CsTaOBr3Cl [P1]
functional: r2SCAN meta-GGA
remark: doubtful
hole eff. mass (directional harmonic avg.): 1.747 mₑ

CaAu2SiS4 [Pmn2_1]
functional: GGA-PBEsol
remark: doubtful
hole eff. mass (directional harmonic avg.): 0.802 mₑ

Hf2FeLiO6 [R3]
functional: r2SCAN meta-GGA
remark: doubtful
hole eff. mass (directional harmonic avg.): 2.925 mₑ

ZnSiN2 (zinc silicon nitride) [R3m]
functional: HLE16
hole eff. mass (directional harmonic avg.): 0.773 mₑ

ordered LiAlS0.5Se1.5 [C2]
functional: TASK
remark: doubtful
hole eff. mass (directional harmonic avg.): 0.780 mₑ

ordered Hf0.75Zr0.25O2 [P1]
functional: r2SCAN+D3(BJ)-ATM
hole eff. mass (directional harmonic avg.): 1.922 mₑ

AuSr2O2Br [R-3m]
functional: HSE06 hybrid DFT
remark: doubtful
hole eff. mass (directional harmonic avg.): 6.105 mₑ

ordered Cd0.6Zn0.4S0.8Se0.2 [R3m]
functional: r2SCAN+D3(BJ)-ATM
hole eff. mass (directional harmonic avg.): 0.426 mₑ

BeAgVO4 [I-4]
functional: r2SCAN+D3(BJ)
remark: doubtful
hole eff. mass (directional harmonic avg.): 2.558 mₑ

LuRb3Br5Cl [P1]
functional: r2SCAN meta-GGA
remark: doubtful
hole eff. mass (directional harmonic avg.): 2.555 mₑ

RbMg4P2Bi [R-3m]
functional: GGA-PBEsol
hole eff. mass (directional harmonic avg.): 0.192 mₑ
polycrystalline shear modulus in the Voigt-Reuss-Hill approximation: 23.33 GPa
VRH Young's modulus: 57.54 GPa
elastic constant C11: 76.79 GPa
elastic constant C12: 30.10 GPa

CaHfSe3 [P-1]
functional: r2SCAN meta-GGA
hole eff. mass (directional harmonic avg.): 0.414 mₑ